Computed values

- ZrHfO₄ (Pc), N dopant on an O site, polar orthorhombic phase, Hf and Zr in alternate (001) planes, charge +3, at a 3-fold site of O, C1 symmetry, local vibrational mode: the highest of 2, mainly a stretch of O-N: r²SCAN (remark: the structure may be metastable in r2SCAN) mode kinetic energy fraction on the defect N 0.62, fractional contribution to the kinetic energy of the mode from one oxygen atom located 1.44 Å from the defect nitrogen 0.27, fractional contribution to the kinetic energy of the mode from one oxygen atom located 1.46 Å from the defect nitrogen 0.09